Simulation summary

Calculations on a magnesium–oxygen defect pair (Mg_Si–O_i) in 4H-SiC (4H polytype, charge -1, spin 1/2, on the quasi-cubic site of Si, about Cs symmetry, nucleus: C with 4 Si at 1.86 to 1.90 Å, 2.83 Å from the atom with the most spin, mean of 2 alike) with DD-PBE0 on HSE06 geometries yield an A_iso(¹³C) of 20.0 MHz, a dipolar part of the ¹³C hyperfine interaction, (A∥ − A_iso)/2 of 4.03 MHz and a spin-up minus spin-down electron count in the atom's Voronoi cell of 0.037 electrons. With PBEsol on HSE06 geometries, we obtain for a boron–magnesium defect pair (BC–MgC) in cubic diamond (C) (charge +1, spin 1, about C3v symmetry, nucleus: C with 4 C at 1.48 to 1.55 Å, 1.48 Å from the atom with the most spin, mean of 3 alike) an A_iso(¹³C) of -5.25 MHz, a dipolar part of the ¹³C hyperfine interaction, (A∥ − A_iso)/2 of 1.01 MHz and a spin-up minus spin-down electron count in the atom's Voronoi cell of 0.008 electrons.